Relaxed structures from a DFT study of TaCp2N adsorbed on N-terminated ε-TaN(10-11)

They can include metastable forms and reference structures, such as a clean host or a free molecule. Learned potentials proposed many of the starting structures, and made any amorphous part.

A slab (C10H10N85Ta85), relaxed in rev-vdW-DF2 with the first 98 atoms held:
190
Lattice="14.9646 0 0 -5.2147 13.088 0 0 0 27.5" pbc="T T F"
N 11.251 1.442 6
N 1.955 3.312 6
N 7.623 5.182 6
N -1.673 7.051 6
N 3.996 8.921 6
N 9.664 10.791 6
N 0.368 12.661 6
Ta 7.607 0.112 6.553
Ta 13.276 1.981 6.553
Ta 3.98 3.851 6.553
Ta 9.648 5.721 6.553
Ta 0.352 7.59 6.553
Ta 6.02 9.46 6.553
Ta -3.276 11.33 6.553
N 3.023 0.073 6.961
Ta 1.599 1.541 6.961
N 8.692 1.943 6.961
Ta 7.267 3.411 6.961
N -0.604 3.812 6.961
Ta -2.029 5.281 6.961
N 5.064 5.682 6.961
Ta 3.64 7.15 6.961
N 10.732 7.552 6.961
Ta 9.308 9.02 6.961
N 1.436 9.422 6.961
Ta 0.012 10.89 6.961
N 7.105 11.291 6.961
Ta 5.68 12.76 6.961
Ta 4.886 1.101 7.369
Ta 10.555 2.971 7.369
Ta 1.259 4.841 7.369
Ta 6.927 6.711 7.369
Ta -2.369 8.58 7.369
Ta 3.3 10.45 7.369
Ta 8.968 12.32 7.369
N -0.182 1.239 7.922
N 5.487 3.109 7.922
N 11.155 4.979 7.922
N 1.859 6.848 7.922
N 7.527 8.718 7.922
N -1.769 10.588 7.922
N 3.9 12.457 7.922
N 6.716 0.673 8.447
N 12.385 2.542 8.447
N 3.089 4.412 8.447
N 8.757 6.282 8.447
N -0.539 8.151 8.447
N 5.129 10.021 8.447
N -4.167 11.891 8.447
Ta 8.741 1.212 9
Ta -0.555 3.081 9
Ta 5.113 4.951 9
Ta 10.782 6.821 9
Ta 1.486 8.69 9
Ta 7.154 10.56 9
Ta -2.142 12.43 9
Ta 12.029 0.772 9.408
N 4.157 1.173 9.408
Ta 2.733 2.641 9.408
N 9.826 3.043 9.408
Ta 8.401 4.511 9.408
N 0.529 4.912 9.408
Ta -0.895 6.381 9.408
N 6.198 6.782 9.408
Ta 4.773 8.251 9.408
N -3.098 8.652 9.408
Ta 10.442 10.12 9.408
N 2.57 10.521 9.408
Ta 1.146 11.99 9.408
N 8.239 12.391 9.408
Ta 0.352 0.332 9.816
Ta 6.02 2.201 9.816
Ta 11.689 4.071 9.816
Ta 2.393 5.941 9.816
Ta 8.061 7.811 9.816
Ta -1.235 9.68 9.816
Ta 4.433 11.55 9.816
N 10.248 0.469 10.369
N 0.952 2.339 10.369
N 6.62 4.209 10.369
N 12.289 6.078 10.369
N 2.993 7.948 10.369
N 8.661 9.818 10.369
N -0.635 11.688 10.369
N 7.85 1.772 10.894
N -1.446 3.642 10.894
N 4.223 5.512 10.894
N 9.891 7.382 10.894
N 0.595 9.251 10.894
N 6.263 11.121 10.894
N -3.033 12.991 10.894
Ta 4.206 0.442 11.447
Ta 9.875 2.312 11.447
Ta 0.579 4.181 11.447
Ta 6.247 6.051 11.447
Ta -3.049 7.921 11.447
Ta 2.619 9.79 11.447
Ta 8.288 11.66 11.447
Ta 13.18 1.867 11.85
Ta 5.926 9.343 11.85
Ta -3.381 11.217 11.85
Ta 7.508 0.004 11.871
N 14.598 0.401 11.864
N 5.29 2.273 11.852
Ta 3.872 3.739 11.855
N 10.956 4.134 11.856
Ta 9.541 5.603 11.854
N 1.668 6.004 11.856
Ta 0.255 7.474 11.855
N 7.338 7.871 11.857
N -1.959 9.748 11.855
N 3.708 11.614 11.858
Ta 1.488 1.441 12.275
Ta 7.15 3.305 12.273
Ta 12.822 5.168 12.268
Ta 3.524 7.042 12.263
Ta 9.194 8.907 12.265
Ta -0.093 10.787 12.263
Ta 5.575 12.645 12.263
N 11.395 1.573 12.789
N 2.086 3.442 12.804
N 7.751 5.312 12.799
N -1.534 7.18 12.793
N 4.141 9.051 12.789
N 9.798 10.922 12.798
N 0.508 12.809 12.815
N -0.325 4.704 13.336
N 5.339 6.581 13.32
N 11.012 8.438 13.334
N 1.72 10.28 13.34
N 7.389 12.176 13.333
N 3.3 0.946 13.355
N 8.976 2.828 13.373
Ta 5.364 1.587 13.92
Ta 11.047 3.466 13.928
Ta 1.758 5.326 13.932
Ta 7.425 7.202 13.931
Ta -1.884 9.081 13.93
Ta 3.796 10.939 13.928
Ta 9.458 12.825 13.937
Ta 4.928 4.802 14.248
Ta -2.345 12.225 14.247
Ta 8.605 1.02 14.277
N 0.754 1.564 14.328
Ta -0.743 2.915 14.274
N 6.385 3.413 14.268
N 12.103 5.287 14.324
Ta 10.6 6.634 14.258
N 2.819 7.152 14.328
Ta 1.313 8.498 14.274
N 8.47 9.025 14.322
Ta 6.977 10.38 14.273
N -0.867 10.89 14.26
N 4.866 12.751 14.319
Ta 11.955 0.741 14.591
Ta -0.969 6.355 14.594
Ta 4.701 8.215 14.591
Ta 10.362 10.087 14.59
Ta 1.062 11.892 14.649
Ta 2.647 2.555 14.681
Ta 8.305 4.448 14.68
N 3.196 4.446 15.135
N 8.856 6.309 15.137
N 12.47 2.567 15.168
N -0.461 8.189 15.157
N 5.222 10.044 15.161
N -4.089 11.908 15.171
N 6.866 0.75 15.272
N 4.123 1.698 15.824
H 0.582 10.564 16.291
Ta 5.444 0.653 16.72
C 8.105 3.819 17.027
H 8.492 4.852 16.975
C 0.375 11.469 16.966
H -1.895 11.629 16.982
H 9.999 2.617 17.312
C 8.921 2.685 17.439
C 6.782 3.55 17.422
H 5.944 4.244 17.358
C -0.943 11.875 17.453
H 2.389 11.721 17.919
C 6.728 2.25 18.013
C 1.313 11.87 17.983
C 8.106 1.765 18.057
H 8.432 0.819 18.483
C -0.775 12.543 18.697
H 6.021 2.092 18.835
C 0.61 12.562 18.994
H -1.57 12.957 19.314
H 1.062 13.032 19.865

A slab (C10H10N85Ta85), relaxed in rev-vdW-DF2 with the first 98 atoms held:
190
Lattice="14.9646 0 0 -5.2147 13.088 0 0 0 27.5" pbc="T T F"
N 11.251 1.442 6
N 1.955 3.312 6
N 7.623 5.182 6
N -1.673 7.051 6
N 3.996 8.921 6
N 9.664 10.791 6
N 0.368 12.661 6
Ta 7.607 0.112 6.553
Ta 13.276 1.981 6.553
Ta 3.98 3.851 6.553
Ta 9.648 5.721 6.553
Ta 0.352 7.59 6.553
Ta 6.02 9.46 6.553
Ta -3.276 11.33 6.553
N 3.023 0.073 6.961
Ta 1.599 1.541 6.961
N 8.692 1.943 6.961
Ta 7.267 3.411 6.961
N -0.604 3.812 6.961
Ta -2.029 5.281 6.961
N 5.064 5.682 6.961
Ta 3.64 7.15 6.961
N 10.732 7.552 6.961
Ta 9.308 9.02 6.961
N 1.436 9.422 6.961
Ta 0.012 10.89 6.961
N 7.105 11.291 6.961
Ta 5.68 12.76 6.961
Ta 4.886 1.101 7.369
Ta 10.555 2.971 7.369
Ta 1.259 4.841 7.369
Ta 6.927 6.711 7.369
Ta -2.369 8.58 7.369
Ta 3.3 10.45 7.369
Ta 8.968 12.32 7.369
N -0.182 1.239 7.922
N 5.487 3.109 7.922
N 11.155 4.979 7.922
N 1.859 6.848 7.922
N 7.527 8.718 7.922
N -1.769 10.588 7.922
N 3.9 12.457 7.922
N 6.716 0.673 8.447
N 12.385 2.542 8.447
N 3.089 4.412 8.447
N 8.757 6.282 8.447
N -0.539 8.151 8.447
N 5.129 10.021 8.447
N -4.167 11.891 8.447
Ta 8.741 1.212 9
Ta -0.555 3.081 9
Ta 5.113 4.951 9
Ta 10.782 6.821 9
Ta 1.486 8.69 9
Ta 7.154 10.56 9
Ta -2.142 12.43 9
Ta 12.029 0.772 9.408
N 4.157 1.173 9.408
Ta 2.733 2.641 9.408
N 9.826 3.043 9.408
Ta 8.401 4.511 9.408
N 0.529 4.912 9.408
Ta -0.895 6.381 9.408
N 6.198 6.782 9.408
Ta 4.773 8.251 9.408
N -3.098 8.652 9.408
Ta 10.442 10.12 9.408
N 2.57 10.521 9.408
Ta 1.146 11.99 9.408
N 8.239 12.391 9.408
Ta 0.352 0.332 9.816
Ta 6.02 2.201 9.816
Ta 11.689 4.071 9.816
Ta 2.393 5.941 9.816
Ta 8.061 7.811 9.816
Ta -1.235 9.68 9.816
Ta 4.433 11.55 9.816
N 10.248 0.469 10.369
N 0.952 2.339 10.369
N 6.62 4.209 10.369
N 12.289 6.078 10.369
N 2.993 7.948 10.369
N 8.661 9.818 10.369
N -0.635 11.688 10.369
N 7.85 1.772 10.894
N -1.446 3.642 10.894
N 4.223 5.512 10.894
N 9.891 7.382 10.894
N 0.595 9.251 10.894
N 6.263 11.121 10.894
N -3.033 12.991 10.894
Ta 4.206 0.442 11.447
Ta 9.875 2.312 11.447
Ta 0.579 4.181 11.447
Ta 6.247 6.051 11.447
Ta -3.049 7.921 11.447
Ta 2.619 9.79 11.447
Ta 8.288 11.66 11.447
Ta 13.18 1.867 11.85
Ta 5.926 9.343 11.85
Ta 7.508 0.003 11.87
N 14.597 0.401 11.864
N 5.29 2.273 11.852
Ta 3.871 3.739 11.855
N 10.956 4.135 11.856
Ta 9.541 5.603 11.853
N 1.668 6.004 11.856
Ta 0.255 7.474 11.855
N 7.339 7.871 11.856
N -1.959 9.748 11.856
Ta -3.381 11.217 11.85
N 3.708 11.614 11.858
Ta 1.487 1.441 12.274
Ta 7.15 3.305 12.272
Ta 12.821 5.168 12.268
Ta 3.524 7.042 12.263
Ta 9.194 8.907 12.265
Ta -0.092 10.787 12.264
Ta 5.575 12.645 12.263
N 11.394 1.574 12.79
N 2.086 3.442 12.804
N 7.752 5.311 12.801
N -1.534 7.181 12.794
N 4.141 9.051 12.789
N 9.798 10.923 12.798
N 0.507 12.809 12.814
N -0.325 4.704 13.335
N 5.339 6.582 13.319
N 11.012 8.438 13.334
N 1.72 10.28 13.339
N 7.389 12.176 13.333
N 3.3 0.946 13.354
N 8.975 2.829 13.374
Ta 5.363 1.586 13.919
Ta 11.046 3.466 13.93
Ta 1.758 5.326 13.932
Ta 7.425 7.203 13.93
Ta -1.883 9.081 13.93
Ta 3.797 10.939 13.927
Ta 9.458 12.825 13.937
Ta 4.928 4.802 14.247
Ta -2.344 12.225 14.249
Ta 8.604 1.02 14.275
N 0.753 1.564 14.327
Ta -0.744 2.915 14.274
N 6.383 3.411 14.266
N 12.103 5.286 14.325
Ta 10.6 6.634 14.258
N 2.819 7.153 14.328
Ta 1.313 8.499 14.275
N 8.47 9.026 14.322
Ta 6.977 10.381 14.273
N -0.865 10.89 14.262
N 4.865 12.752 14.318
Ta 11.954 0.741 14.592
Ta -0.969 6.355 14.594
Ta 4.701 8.215 14.591
Ta 10.363 10.087 14.59
Ta 1.066 11.893 14.648
Ta 2.646 2.554 14.68
Ta 8.299 4.449 14.682
N 3.196 4.445 15.135
N 8.857 6.312 15.134
N 12.471 2.567 15.168
N -0.461 8.188 15.157
N 5.222 10.044 15.161
N -4.089 11.908 15.171
N 6.867 0.754 15.275
N 4.117 1.692 15.823
H 0.618 10.567 16.289
Ta 5.445 0.656 16.722
C 8.002 3.901 17.037
H 8.347 4.947 16.979
C 0.409 11.475 16.964
H -1.861 11.607 17.007
H 5.82 4.246 17.329
H 9.935 2.77 17.362
C 6.683 3.585 17.413
C 8.853 2.802 17.475
C -0.908 11.866 17.467
H 2.433 11.756 17.89
C 6.669 2.291 18.018
C 1.356 11.888 17.969
C 8.063 1.857 18.085
H 8.416 0.926 18.523
C -0.732 12.535 18.71
H 5.957 2.113 18.831
C 0.657 12.569 18.99
H -1.522 12.937 19.34
H 1.115 13.046 19.854

A slab (C10H10N85Ta85), relaxed in rev-vdW-DF2 with the first 98 atoms held:
190
Lattice="14.9646 0 0 -5.2147 13.088 0 0 0 27.5" pbc="T T F"
N 11.251 1.442 6
N 1.955 3.312 6
N 7.623 5.182 6
N -1.673 7.051 6
N 3.996 8.921 6
N 9.664 10.791 6
N 0.368 12.661 6
Ta 7.607 0.112 6.553
Ta 13.276 1.981 6.553
Ta 3.98 3.851 6.553
Ta 9.648 5.721 6.553
Ta 0.352 7.59 6.553
Ta 6.02 9.46 6.553
Ta -3.276 11.33 6.553
N 3.023 0.073 6.961
Ta 1.599 1.541 6.961
N 8.692 1.943 6.961
Ta 7.267 3.411 6.961
N -0.604 3.812 6.961
Ta -2.029 5.281 6.961
N 5.064 5.682 6.961
Ta 3.64 7.15 6.961
N 10.732 7.552 6.961
Ta 9.308 9.02 6.961
N 1.436 9.422 6.961
Ta 0.012 10.89 6.961
N 7.105 11.291 6.961
Ta 5.68 12.76 6.961
Ta 4.886 1.101 7.369
Ta 10.555 2.971 7.369
Ta 1.259 4.841 7.369
Ta 6.927 6.711 7.369
Ta -2.369 8.58 7.369
Ta 3.3 10.45 7.369
Ta 8.968 12.32 7.369
N -0.182 1.239 7.922
N 5.487 3.109 7.922
N 11.155 4.979 7.922
N 1.859 6.848 7.922
N 7.527 8.718 7.922
N -1.769 10.588 7.922
N 3.9 12.457 7.922
N 6.716 0.673 8.447
N 12.385 2.542 8.447
N 3.089 4.412 8.447
N 8.757 6.282 8.447
N -0.539 8.151 8.447
N 5.129 10.021 8.447
N -4.167 11.891 8.447
Ta 8.741 1.212 9
Ta -0.555 3.081 9
Ta 5.113 4.951 9
Ta 10.782 6.821 9
Ta 1.486 8.69 9
Ta 7.154 10.56 9
Ta -2.142 12.43 9
Ta 12.029 0.772 9.408
N 4.157 1.173 9.408
Ta 2.733 2.641 9.408
N 9.826 3.043 9.408
Ta 8.401 4.511 9.408
N 0.529 4.912 9.408
Ta -0.895 6.381 9.408
N 6.198 6.782 9.408
Ta 4.773 8.251 9.408
N -3.098 8.652 9.408
Ta 10.442 10.12 9.408
N 2.57 10.521 9.408
Ta 1.146 11.99 9.408
N 8.239 12.391 9.408
Ta 0.352 0.332 9.816
Ta 6.02 2.201 9.816
Ta 11.689 4.071 9.816
Ta 2.393 5.941 9.816
Ta 8.061 7.811 9.816
Ta -1.235 9.68 9.816
Ta 4.433 11.55 9.816
N 10.248 0.469 10.369
N 0.952 2.339 10.369
N 6.62 4.209 10.369
N 12.289 6.078 10.369
N 2.993 7.948 10.369
N 8.661 9.818 10.369
N -0.635 11.688 10.369
N 7.85 1.772 10.894
N -1.446 3.642 10.894
N 4.223 5.512 10.894
N 9.891 7.382 10.894
N 0.595 9.251 10.894
N 6.263 11.121 10.894
N -3.033 12.991 10.894
Ta 4.206 0.442 11.447
Ta 9.875 2.312 11.447
Ta 0.579 4.181 11.447
Ta 6.247 6.051 11.447
Ta -3.049 7.921 11.447
Ta 2.619 9.79 11.447
Ta 8.288 11.66 11.447
Ta 3.871 3.739 11.849
Ta 0.257 7.475 11.848
Ta -3.374 11.212 11.849
Ta 7.515 -0.001 11.861
N 14.591 0.393 11.857
Ta 13.181 1.866 11.851
N 5.298 2.274 11.856
N 10.958 4.139 11.851
Ta 9.537 5.612 11.876
N 1.675 6.009 11.864
N 7.329 7.877 11.852
Ta 5.914 9.346 11.859
N -1.964 9.742 11.858
N 3.709 11.613 11.859
Ta 1.483 1.427 12.266
Ta 7.175 3.312 12.273
Ta 12.831 5.168 12.262
Ta 3.527 7.052 12.275
Ta 9.185 8.901 12.265
Ta -0.106 10.774 12.267
Ta 5.563 12.652 12.265
N 11.394 1.574 12.786
N 2.086 3.442 12.799
N 7.748 5.321 12.825
N -1.526 7.183 12.79
N 4.13 9.049 12.811
N 9.801 10.923 12.79
N 0.505 12.786 12.792
N 3.299 0.954 13.332
N -0.319 4.7 13.337
N 5.339 6.549 13.343
N 11.017 8.44 13.334
N 1.716 10.309 13.332
N 7.38 12.191 13.318
N 8.994 2.82 13.38
Ta 5.365 1.601 13.926
Ta 11.063 3.468 13.917
Ta 1.756 5.345 13.937
Ta 7.404 7.167 13.919
Ta -1.885 9.07 13.934
Ta 3.803 10.935 13.935
Ta 9.454 12.821 13.934
N 6.375 3.402 14.223
Ta 4.911 4.743 14.246
Ta 6.982 10.41 14.243
Ta 8.56 1.029 14.293
N 0.757 1.55 14.325
Ta -0.735 2.906 14.276
N 12.115 5.283 14.317
Ta 10.643 6.644 14.254
N 2.801 7.17 14.328
Ta 1.303 8.518 14.269
N 8.455 9.018 14.299
N -0.829 10.894 14.324
Ta -2.328 12.246 14.271
N 4.853 12.767 14.331
Ta 11.952 0.739 14.589
Ta 2.651 2.606 14.593
Ta -0.973 6.352 14.596
Ta 10.343 10.089 14.593
Ta 1.066 11.95 14.589
Ta 4.715 8.153 14.688
Ta 8.308 4.414 14.752
N 6.765 0.684 15.146
N 5.251 10.05 15.138
N 12.468 2.571 15.16
N 3.165 4.422 15.173
N -0.443 8.175 15.161
N -4.08 11.909 15.154
N 8.908 6.36 15.285
N 6.2 7.265 15.786
H 7.772 2.068 16.599
C 8.114 3.111 16.571
H 6.036 3.956 16.651
H 9.886 8.832 16.743
C 7.09 4.186 16.83
Ta 7.685 6.644 16.883
H 7.295 9.764 16.941
H 10.181 3.002 17.496
C 9.203 3.487 17.486
C 9.111 8.546 17.46
C 7.782 9.017 17.565
C 7.411 4.875 18.112
C 8.808 4.462 18.365
C 9.327 7.57 18.472
H 10.252 7.024 18.633
C 7.16 8.316 18.632
H 6.687 4.879 18.938
H 6.124 8.431 18.943
H 9.427 4.837 19.181
C 8.116 7.432 19.198
H 7.946 6.763 20.037

A slab (C10H10N85Ta85), relaxed in rev-vdW-DF2 with the first 98 atoms held:
190
Lattice="14.9646 0 0 -5.2147 13.088 0 0 0 27.5" pbc="T T F"
N 11.251 1.442 6
N 1.955 3.312 6
N 7.623 5.182 6
N -1.673 7.051 6
N 3.996 8.921 6
N 9.664 10.791 6
N 0.368 12.661 6
Ta 7.607 0.112 6.553
Ta 13.276 1.981 6.553
Ta 3.98 3.851 6.553
Ta 9.648 5.721 6.553
Ta 0.352 7.59 6.553
Ta 6.02 9.46 6.553
Ta -3.276 11.33 6.553
N 3.023 0.073 6.961
Ta 1.599 1.541 6.961
N 8.692 1.943 6.961
Ta 7.267 3.411 6.961
N -0.604 3.812 6.961
Ta -2.029 5.281 6.961
N 5.064 5.682 6.961
Ta 3.64 7.15 6.961
N 10.732 7.552 6.961
Ta 9.308 9.02 6.961
N 1.436 9.422 6.961
Ta 0.012 10.89 6.961
N 7.105 11.291 6.961
Ta 5.68 12.76 6.961
Ta 4.886 1.101 7.369
Ta 10.555 2.971 7.369
Ta 1.259 4.841 7.369
Ta 6.927 6.711 7.369
Ta -2.369 8.58 7.369
Ta 3.3 10.45 7.369
Ta 8.968 12.32 7.369
N -0.182 1.239 7.922
N 5.487 3.109 7.922
N 11.155 4.979 7.922
N 1.859 6.848 7.922
N 7.527 8.718 7.922
N -1.769 10.588 7.922
N 3.9 12.457 7.922
N 6.716 0.673 8.447
N 12.385 2.542 8.447
N 3.089 4.412 8.447
N 8.757 6.282 8.447
N -0.539 8.151 8.447
N 5.129 10.021 8.447
N -4.167 11.891 8.447
Ta 8.741 1.212 9
Ta -0.555 3.081 9
Ta 5.113 4.951 9
Ta 10.782 6.821 9
Ta 1.486 8.69 9
Ta 7.154 10.56 9
Ta -2.142 12.43 9
Ta 12.029 0.772 9.408
N 4.157 1.173 9.408
Ta 2.733 2.641 9.408
N 9.826 3.043 9.408
Ta 8.401 4.511 9.408
N 0.529 4.912 9.408
Ta -0.895 6.381 9.408
N 6.198 6.782 9.408
Ta 4.773 8.251 9.408
N -3.098 8.652 9.408
Ta 10.442 10.12 9.408
N 2.57 10.521 9.408
Ta 1.146 11.99 9.408
N 8.239 12.391 9.408
Ta 0.352 0.332 9.816
Ta 6.02 2.201 9.816
Ta 11.689 4.071 9.816
Ta 2.393 5.941 9.816
Ta 8.061 7.811 9.816
Ta -1.235 9.68 9.816
Ta 4.433 11.55 9.816
N 10.248 0.469 10.369
N 0.952 2.339 10.369
N 6.62 4.209 10.369
N 12.289 6.078 10.369
N 2.993 7.948 10.369
N 8.661 9.818 10.369
N -0.635 11.688 10.369
N 7.85 1.772 10.894
N -1.446 3.642 10.894
N 4.223 5.512 10.894
N 9.891 7.382 10.894
N 0.595 9.251 10.894
N 6.263 11.121 10.894
N -3.033 12.991 10.894
Ta 4.206 0.442 11.447
Ta 9.875 2.312 11.447
Ta 0.579 4.181 11.447
Ta 6.247 6.051 11.447
Ta -3.049 7.921 11.447
Ta 2.619 9.79 11.447
Ta 8.288 11.66 11.447
Ta 5.925 9.346 11.848
N 14.592 0.396 11.861
Ta 13.178 1.866 11.858
N 5.296 2.26 11.858
Ta 3.887 3.735 11.851
N 10.963 4.143 11.855
Ta 9.542 5.611 11.855
N 1.665 6.009 11.858
Ta 0.244 7.48 11.868
N 7.341 7.879 11.863
N -1.965 9.747 11.857
Ta -3.381 11.216 11.859
N 3.704 11.614 11.859
Ta 2.292 13.082 11.852
Ta 1.483 1.434 12.267
Ta 7.153 3.297 12.269
Ta 12.834 5.179 12.267
Ta 3.534 7.04 12.262
Ta 9.194 8.922 12.268
Ta -0.112 10.77 12.271
Ta 5.565 12.647 12.27
N 11.389 1.573 12.794
N 2.102 3.444 12.789
N 7.757 5.315 12.801
N -1.54 7.192 12.816
N 4.141 9.055 12.79
N 9.795 10.922 12.805
N 0.502 12.787 12.798
N 3.3 0.971 13.323
N 8.969 2.826 13.336
N -0.316 4.673 13.332
N 5.347 6.571 13.336
N 11.005 8.421 13.319
N 1.717 10.302 13.339
N 7.386 12.184 13.337
Ta 5.374 1.601 13.935
Ta 11.039 3.475 13.929
Ta 1.757 5.337 13.927
Ta 7.423 7.216 13.939
Ta -1.904 9.039 13.925
Ta 3.783 10.944 13.936
Ta 9.471 12.806 13.936
Ta 8.555 1.03 14.27
N 0.775 1.55 14.333
Ta -0.73 2.907 14.288
N 6.43 3.418 14.328
Ta 4.938 4.775 14.274
N 12.058 5.28 14.256
Ta 10.599 6.631 14.279
N 2.809 7.162 14.313
Ta 1.33 8.514 14.271
N 8.463 9.039 14.324
Ta 6.967 10.39 14.268
N -0.854 10.88 14.32
Ta -2.323 12.274 14.252
N 4.843 12.772 14.326
Ta 11.956 0.75 14.596
Ta 2.659 2.611 14.594
Ta 8.323 4.484 14.594
Ta 4.693 8.222 14.594
Ta 1.056 11.953 14.6
Ta -0.954 6.261 14.674
Ta 10.366 10.006 14.678
N -4.051 11.906 15.14
N 6.803 0.686 15.157
N 12.454 2.582 15.158
N 3.183 4.439 15.159
N 8.838 6.301 15.177
N 5.222 10.046 15.16
N -0.419 8.21 15.287
N -3.2 9.024 15.765
H -1.437 5.001 16.143
Ta -1.769 8.207 16.8
C -1.525 5.903 16.941
H 11.176 6.165 16.967
H 0.518 10.236 17.08
H -1.98 11.308 17.162
C 12.112 6.171 17.537
C -0.31 9.912 17.712
C -1.613 10.475 17.759
H 0.377 5.33 17.996
C -0.687 5.549 18.077
C -0.264 8.816 18.62
C -2.382 9.716 18.678
H 0.593 8.175 18.809
C 12.171 5.817 18.911
H -3.434 9.869 18.904
C -1.472 5.459 19.229
C -1.551 8.694 19.208
H 11.327 5.84 19.599
H -1.85 7.936 19.924
H -1.107 5.197 20.221

A slab (C10H10N85Ta85), relaxed in rev-vdW-DF2 with the first 98 atoms held:
190
Lattice="14.9646 0 0 -5.2147 13.088 0 0 0 27.5" pbc="T T F"
N 11.251 1.442 6
N 1.955 3.312 6
N 7.623 5.182 6
N -1.673 7.051 6
N 3.996 8.921 6
N 9.664 10.791 6
N 0.368 12.661 6
Ta 7.607 0.112 6.553
Ta 13.276 1.981 6.553
Ta 3.98 3.851 6.553
Ta 9.648 5.721 6.553
Ta 0.352 7.59 6.553
Ta 6.02 9.46 6.553
Ta -3.276 11.33 6.553
N 3.023 0.073 6.961
Ta 1.599 1.541 6.961
N 8.692 1.943 6.961
Ta 7.267 3.411 6.961
N -0.604 3.812 6.961
Ta -2.029 5.281 6.961
N 5.064 5.682 6.961
Ta 3.64 7.15 6.961
N 10.732 7.552 6.961
Ta 9.308 9.02 6.961
N 1.436 9.422 6.961
Ta 0.012 10.89 6.961
N 7.105 11.291 6.961
Ta 5.68 12.76 6.961
Ta 4.886 1.101 7.369
Ta 10.555 2.971 7.369
Ta 1.259 4.841 7.369
Ta 6.927 6.711 7.369
Ta -2.369 8.58 7.369
Ta 3.3 10.45 7.369
Ta 8.968 12.32 7.369
N -0.182 1.239 7.922
N 5.487 3.109 7.922
N 11.155 4.979 7.922
N 1.859 6.848 7.922
N 7.527 8.718 7.922
N -1.769 10.588 7.922
N 3.9 12.457 7.922
N 6.716 0.673 8.447
N 12.385 2.542 8.447
N 3.089 4.412 8.447
N 8.757 6.282 8.447
N -0.539 8.151 8.447
N 5.129 10.021 8.447
N -4.167 11.891 8.447
Ta 8.741 1.212 9
Ta -0.555 3.081 9
Ta 5.113 4.951 9
Ta 10.782 6.821 9
Ta 1.486 8.69 9
Ta 7.154 10.56 9
Ta -2.142 12.43 9
Ta 12.029 0.772 9.408
N 4.157 1.173 9.408
Ta 2.733 2.641 9.408
N 9.826 3.043 9.408
Ta 8.401 4.511 9.408
N 0.529 4.912 9.408
Ta -0.895 6.381 9.408
N 6.198 6.782 9.408
Ta 4.773 8.251 9.408
N -3.098 8.652 9.408
Ta 10.442 10.12 9.408
N 2.57 10.521 9.408
Ta 1.146 11.99 9.408
N 8.239 12.391 9.408
Ta 0.352 0.332 9.816
Ta 6.02 2.201 9.816
Ta 11.689 4.071 9.816
Ta 2.393 5.941 9.816
Ta 8.061 7.811 9.816
Ta -1.235 9.68 9.816
Ta 4.433 11.55 9.816
N 10.248 0.469 10.369
N 0.952 2.339 10.369
N 6.62 4.209 10.369
N 12.289 6.078 10.369
N 2.993 7.948 10.369
N 8.661 9.818 10.369
N -0.635 11.688 10.369
N 7.85 1.772 10.894
N -1.446 3.642 10.894
N 4.223 5.512 10.894
N 9.891 7.382 10.894
N 0.595 9.251 10.894
N 6.263 11.121 10.894
N -3.033 12.991 10.894
Ta 4.206 0.442 11.447
Ta 9.875 2.312 11.447
Ta 0.579 4.181 11.447
Ta 6.247 6.051 11.447
Ta -3.049 7.921 11.447
Ta 2.619 9.79 11.447
Ta 8.288 11.66 11.447
N 5.29 2.279 11.84
Ta 7.5 0.002 11.852
N 14.602 0.399 11.863
Ta 13.185 1.869 11.851
Ta 3.869 3.743 11.851
N 10.957 4.132 11.856
Ta 9.539 5.605 11.857
N 1.667 6.006 11.856
Ta 0.252 7.473 11.855
N 7.339 7.87 11.854
Ta 5.928 9.343 11.85
N -1.958 9.744 11.857
Ta -3.377 11.216 11.851
N 3.705 11.62 11.858
Ta 1.49 1.442 12.277
Ta 7.157 3.312 12.272
Ta 12.818 5.164 12.273
Ta 3.525 7.043 12.263
Ta 9.191 8.911 12.264
Ta -0.093 10.782 12.266
Ta 5.577 12.646 12.265
N 11.402 1.579 12.791
N 2.088 3.443 12.806
N 7.755 5.306 12.809
N -1.536 7.179 12.797
N 4.141 9.054 12.789
N 9.803 10.922 12.796
N 0.503 12.799 12.809
N -0.326 4.706 13.336
N 5.343 6.584 13.319
N 11.005 8.438 13.327
N 1.719 10.284 13.335
N 7.396 12.174 13.326
N 3.302 0.946 13.36
N 9.009 2.858 13.387
Ta 5.359 1.587 13.889
Ta 11.075 3.447 13.922
Ta 1.751 5.328 13.928
Ta 7.433 7.182 13.93
Ta -1.884 9.074 13.932
Ta 3.797 10.946 13.93
Ta 9.47 12.823 13.934
N 6.363 3.405 14.235
Ta 4.929 4.806 14.249
Ta 8.642 1.065 14.304
N 0.767 1.562 14.329
Ta -0.723 2.912 14.275
N 12.095 5.284 14.344
Ta 10.593 6.642 14.257
N 2.812 7.159 14.321
Ta 1.312 8.505 14.273
N 8.474 9.027 14.319
Ta 6.977 10.379 14.274
N -0.857 10.876 14.286
Ta -2.335 12.217 14.254
N 4.879 12.752 14.322
Ta 11.983 0.721 14.587
Ta -0.976 6.357 14.605
Ta 4.699 8.219 14.591
Ta 10.365 10.083 14.59
Ta 1.05 11.892 14.65
Ta 2.662 2.571 14.684
Ta 8.251 4.369 14.745
N 6.843 0.705 15.148
N 3.191 4.464 15.129
N 8.86 6.309 15.11
N 12.49 2.55 15.169
N -0.457 8.18 15.162
N 5.223 10.04 15.162
N -4.077 11.903 15.169
N 4.217 1.828 15.798
C 8.653 2.212 16.338
C 9.483 3.463 16.517
H 0.702 10.737 16.496
H 9.232 1.295 16.607
Ta 5.616 0.886 16.703
H 10.551 3.462 16.753
C 8.572 4.423 17.105
C 0.577 11.686 17.115
C 7.336 2.373 17.163
C 7.288 3.885 17.195
H 8.838 5.44 17.381
H -1.665 11.862 17.38
H 6.435 4.462 17.562
C -0.666 12.118 17.733
H 2.702 12.049 17.76
C 1.641 12.202 17.945
H 7.563 2.118 18.226
C -0.351 12.921 18.857
C 1.064 12.997 18.963
H 4.148 0.318 19.517
H 6.825 0.469 19.717
